Computed values

polar orthorhombic (Pca21) HfO2 with La on 6.25% of the cation sites, Sc on 6.25% of the cation sites and compensating vacancies on 3.12% of the O sites, stress-free, one quasi-random Hf28La2Sc2O62 cell, uniform polarization reversal with the polar and spacer layers swapping roles by HSE06 on r2SCAN+rVV10 geometries (remark: not checked against measurements) -> energy barrier for polarization reversal 55.5 meV per formula unit
polar orthorhombic (Pca21) HfO2 with Ca on 6.25% of the cation sites and compensating vacancies on 3.12% of the O sites, stress-free, one quasi-random Hf30Ca2O62 cell, uniform polarization reversal with oxygen crossing the cation planes, through Pbcm by GGA-PBEsol (remark: not checked against measurements) -> energy barrier for polarization reversal 154.2 meV per formula unit, relative energy of the reversed state (initial state = 0, dopants not redistributed) 0.0 meV per formula unit, ferroelectric polarization P_s along c, half of the total reversal 2P_s 64.5 μC/cm2
polar orthorhombic (Pca21) HfO2 with Si on 6.25% of the cation sites, with the dopants filling adjacent cation planes in turn, normal to the polar phase's c axis, stress-free, Hf30Si2O64 cell, lowest unconstrained path found for polarization reversal in 32 formula units by r2SCAN+rVV10 (remark: not checked against measurements) -> energy barrier for polarization reversal 16.1 meV per formula unit
silicon-doped Hf0.5Zr0.5O2 in the polar Pca2_1 phase, Si on 3.12% of cation sites, stress-free, one quasi-random Zr16Hf15SiO64 cell, uniform polarization reversal with the polar and spacer layers swapping roles by r²SCAN (remark: not checked against measurements; another path to the same state is lower) -> energy barrier for polarization reversal 54.3 meV per formula unit
In-substituted wurtzite GaN (33.3% cation-site substitution), (0001) film at -3% biaxial strain, one quasi-random Ga32In16N48 cell, lowest unconstrained path found for polarization reversal in 48 formula units by GGA-PBEsol (remark: not checked against measurements) -> energy barrier for polarization reversal 112.9 meV per formula unit
In-substituted wurtzite Al0.67Sc0.33N (12.5% cation-site substitution), stress-free, one quasi-random Al26Sc16In6N48 cell, uniform polarization reversal through the layered hexagonal structure by r2SCAN+rVV10 (remark: not checked against measurements) -> energy barrier for polarization reversal 110.3 meV per formula unit, relative energy of the reversed state (initial state = 0, dopants not redistributed) 6.6 meV per formula unit, ferroelectric polarization P_s along c, half of the total reversal 2P_s 108.9 μC/cm2
polar Pca2₁ HfO2 containing Cd on 3.12% of cation sites together with compensating O-site vacancies on 1.56% of O sites, stress-free, one quasi-random Hf31CdO63 cell, uniform polarization reversal with oxygen crossing the cation planes, through Pbcm by DFT-LDA (remark: not checked against measurements) -> energy barrier for polarization reversal 163.3 meV per formula unit, relative energy of the reversed state (initial state = 0, dopants not redistributed) 0.0 meV per formula unit, ferroelectric polarization P_s along c, half of the total reversal 2P_s 65.6 μC/cm2
ZrO2:(Ga,F) in the polar Pca2₁ phase, 3.12% cation-site Ga and 1.56% anion-site F, stress-free, one quasi-random Zr31GaO63F cell, uniform polarization reversal with oxygen crossing the cation planes, through Pbcm by GGA-PBEsol (remark: not checked against measurements) -> energy barrier for polarization reversal 127.2 meV per formula unit, relative energy of the reversed state (initial state = 0, dopants not redistributed) 0.1 meV per formula unit, ferroelectric polarization P_s along c, half of the total reversal 2P_s 68.0 μC/cm2
Mg-substituted wurtzite ZnO (16.7% cation-site substitution), (0001) film at -1% biaxial strain, one quasi-random Zn40Mg8O48 cell, lowest unconstrained path found for polarization reversal in 48 formula units by GGA-PBEsol (remark: not checked against measurements) -> energy barrier for polarization reversal 59.6 meV per formula unit
zinc- and titanium-codoped wurtzite AlN, with 16.7% and 16.7% of cation sites occupied, respectively, stress-free, one quasi-random Al32Zn8Ti8N48 cell, uniform polarization reversal through the layered hexagonal structure by DFT-LDA (remark: not checked against measurements) -> energy barrier for polarization reversal 119.3 meV per formula unit, relative energy of the reversed state (initial state = 0, dopants not redistributed) -2.5 meV per formula unit, ferroelectric polarization P_s along c, half of the total reversal 2P_s 129.8 μC/cm2
titanium-doped HfO2 in the polar Pca2_1 phase, Ti on 18.8% of cation sites, stress-free, one quasi-random Hf26Ti6O64 cell, uniform polarization reversal with the polar and spacer layers swapping roles by r2SCAN+rVV10 (remark: not checked against measurements) -> energy barrier for polarization reversal 35.8 meV per formula unit, relative energy of the reversed state (initial state = 0, dopants not redistributed) -6.1 meV per formula unit, ferroelectric polarization P_s along c, half of the total reversal 2P_s 49.1 μC/cm2
HfO2 in space group Pca2₁ (No. 29), (111) film at -2% biaxial strain, uniform polarization reversal with the polar and spacer layers swapping roles by r2SCAN+rVV10 (remark: not checked against measurements) -> energy barrier for polarization reversal 69.9 meV per formula unit, ferroelectric polarization P_s along c, half of the total reversal 2P_s 57.9 μC/cm2, out-of-plane P_s 34.6 μC/cm2
cerium-doped Hf0.5Zr0.5O2 in the polar Pca2_1 phase, Ce on 6.25% of cation sites, (111) film at -3% biaxial strain, one quasi-random Hf15Zr15Ce2O64 cell, uniform polarization reversal with the polar and spacer layers swapping roles by r2SCAN+rVV10 (remark: not checked against measurements) -> energy barrier for polarization reversal 19.6 meV per formula unit, relative energy of the reversed state (initial state = 0, dopants not redistributed) -1.6 meV per formula unit, ferroelectric polarization P_s along c, half of the total reversal 2P_s 54.7 μC/cm2, out-of-plane P_s 33.1 μC/cm2
Ga-substituted wurtzite Al0.67Sc0.33N (8.33% cation-site substitution), (0001) film at +1% biaxial strain, one quasi-random Al28Sc16Ga4N48 cell, uniform polarization reversal through the layered hexagonal structure by r²SCAN (remark: not checked against measurements) -> energy barrier for polarization reversal 195.0 meV per formula unit, relative energy of the reversed state (initial state = 0, dopants not redistributed) 2.3 meV per formula unit
polar Pca2₁ ZrO2 containing Mg on 3.12% of cation sites together with compensating O-site vacancies on 1.56% of O sites, (111) film at +2% biaxial strain, one quasi-random Zr31MgO63 cell, uniform polarization reversal with oxygen crossing the cation planes, through Pbcm by r²SCAN (remark: not checked against measurements) -> energy barrier for polarization reversal 149.7 meV per formula unit, relative energy of the reversed state (initial state = 0, dopants not redistributed) -2.2 meV per formula unit, ferroelectric polarization P_s along c, half of the total reversal 2P_s 71.7 μC/cm2
cerium-doped ZrO2 in the polar Pca2_1 phase, Ce on 6.25% of cation sites, (001) film at -2% biaxial strain, one quasi-random Zr30Ce2O64 cell, uniform polarization reversal with oxygen crossing the cation planes, through Pbcm by r²SCAN (remark: not checked against measurements) -> energy barrier for polarization reversal 123.9 meV per formula unit, relative energy of the reversed state (initial state = 0, dopants not redistributed) -0.1 meV per formula unit, ferroelectric polarization P_s along c, half of the total reversal 2P_s 67.6 μC/cm2
polar Pca2₁ ZrO2 containing Gd on 6.25% of cation sites together with compensating O-site vacancies on 1.56% of O sites, (001) film at +1% biaxial strain, one quasi-random Zr30Gd2O63 cell, uniform polarization reversal with oxygen crossing the cation planes, through Pbcm by GGA-PBEsol (remark: not checked against measurements) -> energy barrier for polarization reversal 151.7 meV per formula unit, relative energy of the reversed state (initial state = 0, dopants not redistributed) 13.3 meV per formula unit, ferroelectric polarization P_s along c, half of the total reversal 2P_s 68.0 μC/cm2
Sc-substituted wurtzite AlN (25% cation-site substitution), (0001) film at +2% biaxial strain, one quasi-random Al36Sc12N48 cell, lowest unconstrained path found for polarization reversal in 48 formula units by HSE06 on r2SCAN+rVV10 geometries (remark: not checked against measurements) -> energy barrier for polarization reversal 62.5 meV per formula unit
Gd-substituted wurtzite Ga0.75Sc0.25N (16.7% cation-site substitution), stress-free, one quasi-random Ga28Sc12Gd8N48 cell, lowest unconstrained path found for polarization reversal in 48 formula units by GGA-PBEsol (remark: not checked against measurements) -> energy barrier for polarization reversal 55.2 meV per formula unit
polar o-phase HfO2 with Zr replacing 25% of the cations plane by plane, in adjacent cation planes normal to its b axis, stress-free, Hf24Zr8O64 cell, lowest unconstrained path found for polarization reversal in 32 formula units by r²SCAN (remark: not checked against measurements) -> energy barrier for polarization reversal 66.2 meV per formula unit
polar Pca2₁ ZrO2 containing Ni on 3.12% of cation sites together with compensating O-site vacancies on 1.56% of O sites, stress-free, one quasi-random Zr31NiO63 cell, uniform polarization reversal with oxygen crossing the cation planes, through Pbcm by HSE06 on r2SCAN+rVV10 geometries (remark: not checked against measurements) -> energy barrier for polarization reversal 160.9 meV per formula unit
wurtzite AlN with Mg on 25% of the cation sites and Ta on 12.5% of the cation sites, (0001) film at 0% biaxial strain, one quasi-random Al30Mg12Ta6N48 cell, uniform polarization reversal through the layered hexagonal structure by r2SCAN+rVV10 (remark: not checked against measurements) -> energy barrier for polarization reversal 225.8 meV per formula unit, relative energy of the reversed state (initial state = 0, dopants not redistributed) -0.5 meV per formula unit, ferroelectric polarization P_s along c, half of the total reversal 2P_s 122.3 μC/cm2
ZrO2 in the polar orthorhombic Pca2_1 structure with La replacing 3.12% and Al replacing 3.12% of the cations, charge-balanced by vacancies on 1.56% of the O sites, stress-free, one quasi-random Zr30LaAlO63 cell, uniform polarization reversal through the tetragonal structure by r²SCAN (remark: not checked against measurements) -> energy barrier for polarization reversal 22.8 meV per formula unit, relative energy of the reversed state (initial state = 0, dopants not redistributed) 15.5 meV per formula unit, ferroelectric polarization P_s along c, half of the total reversal 2P_s 45.1 μC/cm2
zinc- and silicon-codoped wurtzite AlN, with 8.33% and 8.33% of cation sites occupied, respectively, (0001) film at -3% biaxial strain, one quasi-random Al40Zn4Si4N48 cell, uniform polarization reversal through the layered hexagonal structure by HSE06 on r2SCAN+rVV10 geometries (remark: not checked against measurements) -> energy barrier for polarization reversal 688.5 meV per formula unit
polar orthorhombic (Pca21) HfO2 with Sn on 3.12% of the cation sites and uncompensated vacancies on 3.12% of the O sites, stress-free, one quasi-random Hf31SnO62 cell, uniform polarization reversal with oxygen crossing the cation planes, through Pbcm by r2SCAN+rVV10 (remark: not checked against measurements) -> energy barrier for polarization reversal 170.8 meV per formula unit, relative energy of the reversed state (initial state = 0, dopants not redistributed) 37.6 meV per formula unit, ferroelectric polarization P_s along c, half of the total reversal 2P_s 69.5 μC/cm2
zinc- and titanium-codoped wurtzite GaN, with 16.7% and 16.7% of cation sites occupied, respectively, stress-free, one quasi-random Ga32Zn8Ti8N48 cell, lowest unconstrained path found for polarization reversal in 48 formula units by HSE06 on r2SCAN+rVV10 geometries (remark: not checked against measurements) -> energy barrier for polarization reversal 96.2 meV per formula unit
wurtzite GaN with In on 25% of the cation sites, stress-free, one quasi-random Ga36In12N48 cell, lowest unconstrained path found for polarization reversal in 48 formula units by r2SCAN+rVV10 (remark: not checked against measurements) -> energy barrier for polarization reversal 115.4 meV per formula unit
polar Pca2₁ Hf0.5Zr0.5O2 containing Mn on 6.25% of cation sites together with compensating O-site vacancies on 3.12% of O sites, stress-free, one quasi-random Hf15Zr15Mn2O62 cell, uniform polarization reversal with oxygen crossing the cation planes, through Pbcm by HSE06 on r2SCAN+rVV10 geometries (remark: not checked against measurements) -> energy barrier for polarization reversal 164.4 meV per formula unit
polar Pca2₁ HfO2 containing Ba on 3.12% of cation sites together with compensating O-site vacancies on 1.56% of O sites, stress-free, one quasi-random Hf31BaO63 cell, uniform polarization reversal with oxygen crossing the cation planes, through Pbcm by DFT-LDA (remark: not checked against measurements) -> energy barrier for polarization reversal 154.3 meV per formula unit, relative energy of the reversed state (initial state = 0, dopants not redistributed) -0.2 meV per formula unit, ferroelectric polarization P_s along c, half of the total reversal 2P_s 64.4 μC/cm2
ZrO2 (polar orthorhombic, Pca2_1) with Si on 6.25% of cation sites, dopants filling adjacent cation planes in turn, the planes perpendicular to the orthorhombic c axis of the polar phase, stress-free, Zr30Si2O64 cell, uniform polarization reversal with the polar and spacer layers swapping roles by HSE06 on r2SCAN+rVV10 geometries (remark: not checked against measurements) -> energy barrier for polarization reversal 9.9 meV per formula unit
polar orthorhombic (Pca21) Hf0.5Zr0.5O2 with Fe on 6.25% of the cation sites and compensating vacancies on 1.56% of the O sites, stress-free, one quasi-random Hf15Zr15Fe2O63 cell, uniform polarization reversal through the tetragonal structure by HSE06 on r2SCAN+rVV10 geometries (remark: not checked against measurements; the tetragonal structure is distorted) -> energy barrier for polarization reversal 43.9 meV per formula unit
wurtzite AlN with Mg on 8.33% of the cation sites and Zr on 8.33% of the cation sites, stress-free, one quasi-random Al40Mg4Zr4N48 cell, uniform polarization reversal through the layered hexagonal structure by r2SCAN+rVV10 (remark: not checked against measurements) -> energy barrier for polarization reversal 153.5 meV per formula unit, relative energy of the reversed state (initial state = 0, dopants not redistributed) 3.2 meV per formula unit, ferroelectric polarization P_s along c, half of the total reversal 2P_s 123.5 μC/cm2